First-principles data

compound; system; theory; remark; result
dried amorphous SiO2 substrate with exposed, strained silicon sites and 1.4 × 10¹⁴ free OH groups per cm²; N atom (bonded to 3 C, and to Si of the surface) of intact adsorbed NMe3, coverage 0.69 × 10¹⁴ cm⁻²; PBEsol ΔSCF on r2SCAN+rVV10 geometries; "not checked against measurements; one small patch, and a learned potential made the glass; the surface is metastable, as it has a lower form"; core-level N 1s binding-energy shift (relative to N bonded to 3 C in gaseous NMe3) 2.50 eV
Yb-substituted GaN in the rocksalt structure (Yb cation-site fraction 33.3%); cell and ions relaxed to zero stress, single Ga32Yb16N48 SQS cell; HSE06 on r2SCAN+rVV10 geometries; the same calculation in r2SCAN+rVV10 missed its lab check; relative energy with respect to the wurtzite phase 457.3 meV per formula unit
amorphous HfO2 between TaN(001) electrodes; "O atom (bonded to 3 Hf at 2.07 to 2.21 Å; 4.2 Å into the amorphous HfO2 from the electrode's outer plane) in a stack"; r2SCAN ΔSCF; "atoms' shifts narrowly missed their lab check; one small model of the interface; the oxide's binding energies are probably too high"; XPS binding energy of O 1s with respect to the Fermi level, calibrated to a single experimental line 531.51 eV
HCN* → CH* + N* on the Si-terminated TaSi2(10-12) surface; -; rev-vdW-DF2; -; "C-N bond length in the transition state (breaking bond) 1.96 angstrom; magnitude of the imaginary frequency at the transition state in the rigid-slab approximation 473 cm⁻¹; total net Bader charge of the adsorbed species in the TS geometry -2.82 e; ΔZPE‡ (forward) -0.07 eV"
gaseous PbCl⁻; triplet, anion of: lead monochloride; ωB97X-D3(BJ); -; "zero point energy (ZPE) 0.015 eV; vibrational wavenumber in the harmonic approximation 235 cm⁻¹"
bare Ru(0001); "surface Ru atom (bonded to 9 Ru, and to F of the adsorbate; level with the adsorbate-free surface's top heavy atom; one of 6 alike) beside reacted F2 (split into 2 × F (on Ru)), coverage 0.99 per nm²"; r2SCAN+rVV10; other products may be lower; "shortest Ru-Ru bond distance 2.57 angstrom; length of the longest ruthenium–ruthenium bond 2.74 angstrom; ruthenium–fluorine bond distance to the adsorbate 2.25 angstrom"
w-AlN; boron replacing aluminum neighboring an aluminum vacancy defect, charge 0, spin 3/2, about C1 symmetry, nucleus: Al with 4 N at 1.86 to 1.93 Å, 3.57 Å from the atom with the most spin; DD-PBE0 on HSE06 geometries; -; "quadrupole coupling constant CQ(²⁷Al) 4.21 MHz; spin density integrated over the atom's Voronoi cell -0.001 electrons"
2×1-reconstructed Ge(001), otherwise Cl-terminated; reaction SiHCl3(g) → SiHCl2* + Cl* (dissociative adsorption) at the two atoms of one dimer (bare Ge and bare Ge), 2.56 nm² supercell; RPBE//r2SCAN+rVV10; not checked against measurements; "adsorption energy before reaction (negative if bound) 0.14 eV; E_rxn (product vs. separated reactants) -0.04 eV"
TiN (100), bare; "reaction MoF6 → MoF5* + F* at a full inhibitor layer of aniline (bound by aniline → C6H6N* + ½ H2; 4.5 per nm²), less one molecule per cell,, 10 Pa gas pressure, 1.78 nm² cell"; transition-state theory on optB88-vdW//r2SCAN+rVV10; "not checked against measurements; from a constrained structure, not a true saddle; the rate leaves out the wait in a deeper state, so may be far too fast; the top may be a constrained point on the way into the layer; with estimated vibrations"; "log10 of the rate constant of the reverse reaction in s⁻¹ at 400 °C -17.3; log10 of the reactive uptake coefficient at 400 °C 0.0"
an adlayer of CN on Al-terminated θ-CuAl2(001); 1.46 nm² cell; rev-vdW-DF2; "not checked against measurements; the surface itself rearranges; lies above a mixture of thinner and denser layers in rev-vdW-DF2"; "mean energy of formation per adspecies at a surface density of 5.5 nm⁻², relative to CH4(g), NH3(g) and H2(g) 2.28 eV; mean energy of formation per adspecies at a surface density of 8.2 nm⁻², relative to CH4(g), NH3(g) and H2(g) 2.40 eV"
Ruddlesden-Popper Ba3Hf2O7; stress-free, space group I4/mmm, the ideal Ruddlesden-Popper cell's axes a ≤ b, single domain at 0 K and fixed strain; r2SCAN+rVV10 with PBEsol's Born charges and ε∞; -; "static relative permittivity along the a axis 31.7; zero-frequency dielectric constant for E ∥ b 31.7; εc(0) 20.8"
gas-phase reaction La(iPr-fmd)3 + HF → LaF(iPr-fmd)2 + HiPr-fmd; iPr-fmd: N,N'-diisopropylformamidinato; ωB97M(2)//PBE0-D3(BJ); not checked against measurements; reaction enthalpy change, ΔH_rxn (298 K) -32.7 kJ/mol